First-principles data

Within r2SCAN+rVV10 with HSE06 band edges, a strontium chloride (111)/ferric oxide (0001) junction is found to have a hole barrier from SrCl$_2$ into Fe$_2$O$_3$ of -0.0289 eV and an electron barrier from Fe$_2$O$_3$ into SrCl$_2$ of 3.18 eV.
Within r2SCAN+rVV10, F-43m GaAs(111)A on R-3m MgAl2Se4(0001), fit 2 is found to have a W$_{sep}$ of 0.335 J/m^2, a smallest cross-interface atomic separation of 3.20 angstrom and an interface dipole of 0.593 eV.
indium phosphide (100) grown on orthorhombic strontium zirconate (010), fit 2 was studied in r2SCAN+rVV10, where its W$_{sep}$ equals 1.24 J/m^2, its smallest cross-interface atomic separation equals 2.11 angstrom and its interface dipole equals 0.386 eV.
Within r2SCAN with HSE06 band edges, the silica–ReZr interface (remark: a learned potential made the glass; doubtful) is found to have a hole barrier height of 5.58 eV.